Calculated properties

Q: What does PBE give for orthorhombic TiPdSi2 (010) in Pmc21 (9.5 Å slab)?
A: The DOS within ~0.2 eV of EF is 0.557 states/eV per atom.

Q: What does PBEsol give for trigonal ZrTa2C3 (10-10) in P-3m1 (11.0 Å slab)?
A: The DOS within ~0.2 eV of EF is 0.284 states/eV per atom.

Task: estimate the r2SCAN+rVV10 result for tetragonal TiTaRu2 in P4/mmm.
Answer: DOS within ~0.2 eV of EF 0.860 states/eV per atom and average Fermi velocity 3.011 10⁵ m/s

Task: estimate the PBEsol result for a (111)-oriented film of Ta (thickness ≈ 13 Å, Ti substituted for the outermost Ta).
Answer: DOS within ~0.2 eV of EF 1.423 states/eV per atom

Q: What does PBEsol give for monoclinic ordered Cs0.5Rb0.5 in P21/m?
A: The DOS within ~0.2 eV of EF is 1.025 states/eV per atom and the average Fermi velocity is 4.682 10⁵ m/s.

Task: estimate the r2SCAN result for the (11-20) surface of CoAuTl2Al2 in R-3m (6.3 Å film).
Answer: DOS within ~0.2 eV of EF 0.655 states/eV per atom

Q: What does PBEsol give for tetragonal LaPd2Ge2 (100) in I4/mmm (8.7 Å slab)?
A: The DOS within ~0.2 eV of EF is 0.628 states/eV per atom.

Q: What does LDA give for Pt2NiCd in C2/m?
A: The DOS within ~0.2 eV of EF is 0.968 states/eV per atom and the average Fermi velocity is 3.364 10⁵ m/s.

Q: What does PBE+D3(BJ) give for monoclinic MoReS2Se2 in Cm?
A: The DOS within ~0.2 eV of EF is 0.426 states/eV per atom.

Q: What does LDA give for orthorhombic HfPtGe2 (010) in Pmn21 (11.5 Å slab)?
A: The DOS within ~0.2 eV of EF is 0.532 states/eV per atom.

Q: What does r2SCAN give for tetragonal LaIrGe3 (100) in I4mm (4.4 Å slab) (remark: doubtful)?
A: The DOS within ~0.2 eV of EF is 0.619 states/eV per atom.

Q: What does r2SCAN give for orthorhombic AuSn2 (100) in Pbca (7.1 Å slab)?
A: The DOS within ~0.2 eV of EF is 0.424 states/eV per atom.

Q: What does r2SCAN+rVV10 give for the (010) surface of FeCoB2 in Amm2 (5.7 Å film)?
A: The DOS within ~0.2 eV of EF is 0.564 states/eV per atom, the spin polarisation near the Fermi level is -40.28 % and the largest atomic spin magnetic moment is 2.581 μB.

Q: What does r2SCAN+SOC give for rhombohedral SnSi4C3Ge2 (11-20) in R3m (5.3 Å slab)?
A: The DOS within ~0.2 eV of EF is 0.198 states/eV per atom.

Task: estimate the PBE result for orthorhombic MnFeCo (100) in Fmm2 (6.8 Å slab).
Answer: DOS within ~0.2 eV of EF 1.272 states/eV per atom, spin polarisation near the Fermi level -2.53 % and largest atomic spin magnetic moment 3.867 μB

Q: What does PBE give for a (11-20)-oriented film of MgLu (around 10 Å in thickness)?
A: The DOS within ~0.2 eV of EF is 1.368 states/eV per atom.

Q: What does PBEsol give for half-Heusler YAuPb (110) (9.5 Å slab)?
A: The DOS within ~0.2 eV of EF is 0.489 states/eV per atom.

Q: What does PBE give for hcp Sc in P63/mmc?
A: The DOS within ~0.2 eV of EF is 2.019 states/eV per atom.

Q: What does PBEsol give for hexagonal LiC6 (10-10) in P6/mmm (3.7 Å slab)?
A: The DOS within ~0.2 eV of EF is 0.185 states/eV per atom.

Task: estimate the PBEsol result for rhombohedral FePd (11-20) in R-3m (5.4 Å slab).
Answer: DOS within ~0.2 eV of EF 0.885 states/eV per atom and spin polarisation near the Fermi level -67.45 %

Q: What does PBE give for orthorhombic NiIn4 (110) in Ccce (8.3 Å slab)?
A: The DOS within ~0.2 eV of EF is 0.567 states/eV per atom.

Q: What does PBEsol give for the (10-10) surface of TiWGe in P-62m (12.1 Å film)?
A: The DOS within ~0.2 eV of EF is 0.780 states/eV per atom.

Task: estimate the r2SCAN result for orthorhombic SiWO4 in Cmmm.
Answer: DOS within ~0.2 eV of EF 0.223 states/eV per atom

Q: What does PW91 give for L11 NiCu (10-10) (4.3 Å slab)?
A: The DOS within ~0.2 eV of EF is 1.095 states/eV per atom, the spin polarisation near the Fermi level is -61.60 % and the largest atomic spin magnetic moment is 0.633 μB.

Task: estimate the PBEsol result for monoclinic Hf3Zr3SiC2N3 (010) in Cm (15.0 Å slab).
Answer: DOS within ~0.2 eV of EF 0.318 states/eV per atom

Task: estimate the PBE result for Ruddlesden-Popper Ba2RuO4 (001) (13.3 Å slab).
Answer: DOS within ~0.2 eV of EF 0.661 states/eV per atom

Q: What does WC give for a (100)-oriented film of Te (thickness ≈ 11 Å, S substituted for the outermost Te)?
A: The DOS within ~0.2 eV of EF is 0.576 states/eV per atom.

Task: estimate the PBEsol result for orthorhombic TaWSi4 (010) in Cmmm (11.9 Å slab).
Answer: DOS within ~0.2 eV of EF 0.434 states/eV per atom

Q: What does PBE give for hexagonal Au2AgSn (11-20) in P-6m2 (8.3 Å slab)?
A: The DOS within ~0.2 eV of EF is 0.318 states/eV per atom.

Task: estimate the PBE result for a (001)-oriented film of FeMoSi2 (about 9 Å thick, orientation given in the ordered crystal's axes, with tantalum in place of the outermost molybdenum).
Answer: DOS within ~0.2 eV of EF 0.684 states/eV per atom, spin polarisation near the Fermi level -23.09 % and largest atomic spin magnetic moment 1.007 μB

Task: estimate the LDA result for the (100) surface of C11b Cr2Al in I4/mmm (4.4 Å film) (remark: doubtful: the average over energy may be far from the value at the Fermi level itself, and can even change the other way).
Answer: DOS within ~0.2 eV of EF 1.417 states/eV per atom

Task: estimate the PBEsol result for monoclinic ordered HfGe0.5Si1.5 in C2.
Answer: DOS within ~0.2 eV of EF 0.304 states/eV per atom